Computed values

Compound	Theory	Remark	Log10 of the desorption rate constant in s⁻¹ (200 °C)	Log10 of the desorption rate constant in s⁻¹ (300 °C)	Log10 of the desorption rate constant in s⁻¹ (400 °C)
MoO2Cl on Mo(321)	detailed balance with unit sticking on RPBE//rev-vdW-DF2	the same calculation in rev-vdW-DF2 missed its lab check on binding energies	-32.1	-23.2	-17.0
PF3 on Ru(0001)	detailed balance with unit sticking on optB88-vdW//rev-vdW-DF2	the same calculation in rev-vdW-DF2 missed its lab check on binding energies	-1.7	1.5	3.6
cyclo[CH2CH2CH2CHCH] ring on Si-terminated MoSi2(112) (tetragonal phase)	detailed balance with unit sticking on optB88-vdW//rev-vdW-DF2	the same calculation in rev-vdW-DF2 missed its lab check on binding energies	4.2	6.6	8.3